Simulation summary

Within MACE-MPA-0 (machine-learned potential), RbCs2TeH (space group P4/mmm) is found to have a volume per atom of 39.7 Å³/atom.

Within HSE06, Hg3SnSeTe3 (space group P4/mmm) (in the unit cell of Pb3SnSeTe3) is found to have a calculated band gap of 0.00 eV.

Within r2SCAN, Sn3Se2I2 (space group C2/m) is found to have a formation enthalpy of -0.52 eV per atom.

Cu2SnBr6 (space group R-3) (at a pressure of 2 GPa) was studied in vdW-DF2, where its lowest optical phonon frequency at Γ (imaginary shown as negative) equals 49.15 1/cm.

Within PBEsol, LaCoSi (space group P4/nmm) (in the unit cell of YCoSi) is found to have a density of states N(E) averaged over approximately E_F ± 0.2 eV of 0.649 states/eV per atom.

RbTaSe2 (space group P-6m2) was studied in PET-OMat-S+D3(BJ) (machine-learned potential), where its formation enthalpy equals -0.91 eV per atom.

SrCaPt2Ge2Si4 (space group Amm2) was studied in HSE06, where its compression modulus equals 103 GPa.

Within PBEsol, ZnZrF6 (zinc hexafluorozirconate) (space group R-3) (uniaxial strain ε = +1.6% along [0001]) is found to have a calculated band gap of 6.31 eV.

Within r2SCAN, Ba2Ga2TaNbO10 (space group P-1) (-1.2% biaxial strain in the (001) plane) is found to have a calculated minimum direct band gap of 3.764 eV.

NiV2O6 (nickel metavanadate) (space group C2/m) was studied in PBEsol, where its lowest optical phonon frequency at Γ (imaginary shown as negative) equals 82.51 1/cm.

Within PET-MAD-S 1.6 (machine-learned potential), Rb2CaF4 (space group I4/mmm) is found to have a lowest optical phonon frequency at Γ (imaginary shown as negative) of 58.49 1/cm.

Within r²SCAN+D3(BJ)-ATM, Zn3BiI3 (space group Pm) is found to have a hole effective mass (harmonic mean over directions) of 0.159 m0.

Within r²SCAN0, K3H2Br (space group P-3m1) is found to have a calculated minimum direct band gap of 5.797 eV.

Ca2LaNbO6 (space group I4/m) was studied in PBEsol, where its effective mass of electrons equals 0.93 m0.

Sr2Cu3AgTe4 (space group C222) was studied in WC, where its effective mass of electrons equals 0.23 m0.

Mg3Hf2Zr4In3 (space group P-1) was studied in r2SCAN, where its formation enthalpy equals -0.20 eV per atom.